{"formula": "rhombohedral In5Ga2Sb3As4", "sg": "#160", "xc": "DFT-LDA", "calculated band gap Eg [eV]": 0.0}
{"formula": "ZnAlAsS", "sg": "R3m", "xc": "GGA-PBEsol", "calculated band gap Eg [eV]": 1.2}
{"formula": "trigonal SnMoS3Te", "sg": "#156", "xc": "HSE06+D3(BJ)", "calculated band gap Eg [eV]": 0.0}
{"formula": "orthorhombic BaSrCdF6", "sg": "#44", "xc": "GW (G0W0@r2SCAN)", "calculated band gap Eg [eV]": 7.9}
{"formula": "rhombohedral Be2Zn3S2Se3", "sg": "#160", "xc": "HSE", "calculated band gap Eg [eV]": 3.0}
{"formula": "PtTeO3", "sg": "P21/m", "xc": "revM06", "calculated band gap Eg [eV]": 4.5}
{"formula": "Mg3Sc3Au2", "sg": "P-62m", "case": "on the lattice of Mg3Sc3Rh2", "xc": "GGA-PBEsol", "calculated band gap Eg [eV]": 0.0}
{"formula": "WCuAl", "sg": "Imma", "xc": "DFT-LDA", "calculated band gap Eg [eV]": 0.0}
{"formula": "tetragonal TaIr5Al4", "sg": "#123", "xc": "HSE", "calculated band gap Eg [eV]": 0.0}
{"formula": "orthorhombic FrK3I4", "sg": "#65", "xc": "HSE", "calculated band gap Eg [eV]": 4.7}
{"formula": "monoclinic MgAlSiN3", "sg": "#4", "xc": "HSEsol", "calculated band gap Eg [eV]": 5.6}
{"formula": "rhombohedral Cs4ZnP2", "sg": "#166", "case": "(0001) plane strained biaxially by +0.8%", "xc": "HISS+SOC", "calculated band gap Eg [eV]": 1.7}